First-principles data

- CoPt2Al (space group I4/mmm), Sn substituting for Al, 1 in 8: r2SCAN meta-GGA density of states within about 0.4 eV of the Fermi level 0.285 states/eV per atom, spin polarisation near the Fermi level -19.77 %, net spin moment of the cell 17.47 μB, largest spin moment on one atom 2.030 μB
- La4Te7 (space group Cmm2, No. 35): BEEF-vdW density of states within about 0.4 eV of the Fermi level 0.186 states/eV per atom
- TiRhAs (space group P31m, No. 157), neutral As vacancy (V_As) (next to 6 Rh and 3 Ti), 27-atom supercell: r2SCAN+SOC density of states within about 0.4 eV of the Fermi level 0.719 states/eV per atom
- Pd9CuIn2 (space group P4/mmm, No. 123), neutral antisite Cu on the In sublattice (Cu_In), 24-atom supercell: r2SCAN meta-GGA density of states within about 0.4 eV of the Fermi level 0.842 states/eV per atom
- BaGaP2O8 (space group C2/m, No. 12), C at the P position (C_P), 1 out of 8: DFT (PBEsol) (remark: doubtful: the average over energy may be far from the value at the Fermi level itself, and can even change the other way) density of states within about 0.4 eV of the Fermi level 0.654 states/eV per atom
- Y2Ru3RhSi4 (space group P-4m2, No. 115), neutral interstitial Si (Si_i), 30-atom supercell: DFT (PBEsol) density of states within about 0.4 eV of the Fermi level 0.435 states/eV per atom
- Hf4Co7Si6 (space group Im-3m, No. 229), Au at the Co position (Au_Co) (6-fold site), 1 out of 14: vdW-DF-cx density of states within about 0.4 eV of the Fermi level 0.558 states/eV per atom
- Heusler NbCo2Al (space group Fm-3m), Cu substituting for Co, 12.5% Cu: r2SCAN meta-GGA density of states within about 0.4 eV of the Fermi level 0.294 states/eV per atom, spin polarisation near the Fermi level 16.88 %, net spin moment of the cell 7.613 μB, largest spin moment on one atom 1.333 μB
- AuCu2 (space group P6_3/mmc, No. 194), neutral Cu vacancy (V_Cu) (12-fold site), 36-atom supercell: HSE06 hybrid DFT density of states within about 0.4 eV of the Fermi level 0.223 states/eV per atom
- Co2HfSi2 (space group I4/mmm, No. 139), Mg at the Co position (Mg_Co), 1 out of 10: r2SCAN meta-GGA density of states within about 0.4 eV of the Fermi level 0.492 states/eV per atom
- NbIr3 (space group Pm-3m), Pb substituting for Ir, 1 in 24: rev-vdW-DF2 density of states within about 0.4 eV of the Fermi level 0.434 states/eV per atom
- NbPd14Ag (space group P4/mmm, No. 123): r2SCAN+SOC density of states within about 0.4 eV of the Fermi level 1.009 states/eV per atom
- Ca5Ir3S6O6 (space group P-62m, No. 189): r2SCAN meta-GGA (remark: doubtful: the cells may be in different spin or electronic states, so their differences needn't come from the stated change) density of states within about 0.4 eV of the Fermi level 0.395 states/eV per atom
- HfTiV2O8 (space group Imm2), neutral O vacancy (site 2 of 4), 36-atom cell: r2SCAN meta-GGA (remark: doubtful: the average over energy may be far from the value at the Fermi level itself, and can even change the other way) density of states within about 0.4 eV of the Fermi level 0.188 states/eV per atom
- Hf5Te4 (space group I4/m, No. 87): r2SCAN+rVV10+SOC density of states within about 0.4 eV of the Fermi level 0.554 states/eV per atom
- Fe4Pt3Ni7 (space group P4/mmm, No. 123), Co at the Fe position (Co_Fe) (site 2 of 2), dopant: Co, 12.5%: DFT (PBEsol) density of states within about 0.4 eV of the Fermi level 1.151 states/eV per atom, spin polarisation near the Fermi level -44.57 %, net spin moment of the cell 31.71 μB, largest spin moment on one atom 2.796 μB
- TaN (space group P-62m), Ga substituting for Ta (6-fold site), 1 in 18: rev-vdW-DF2 density of states within about 0.4 eV of the Fermi level 0.138 states/eV per atom
- CaY8 (space group I4/mmm, No. 139), neutral interstitial N (N_i), 27-atom supercell: r2SCAN meta-GGA density of states within about 0.4 eV of the Fermi level 1.540 states/eV per atom
- Ti3Ni4 (space group R-3, No. 148), Hf at the Ni position (Hf_Ni) (14-fold site), 1 out of 16: r2SCAN+SOC density of states within about 0.4 eV of the Fermi level 0.976 states/eV per atom
- TaNb2C3 (space group C2/m), P substituting for C (site 1 of 2), 1 in 18: HISS density of states within about 0.4 eV of the Fermi level 0.263 states/eV per atom
- Ca2BiAs (space group P4/mmm, No. 123): r2SCAN meta-GGA density of states within about 0.4 eV of the Fermi level 0.394 states/eV per atom
- ZrNi2Si2 (space group I4/mmm), Ta substituting for Zr, 1 in 5: SG4 density of states within about 0.4 eV of the Fermi level 0.596 states/eV per atom
- AuInSn (space group F-43m, No. 216): HSE06 hybrid DFT (remark: doubtful) density of states within about 0.4 eV of the Fermi level 0.268 states/eV per atom
- IrGe2 (space group C2/m, No. 12), neutral Ge vacancy (V_Ge) (site 3 of 3), 36-atom supercell: HSE06 hybrid DFT density of states within about 0.4 eV of the Fermi level 0.314 states/eV per atom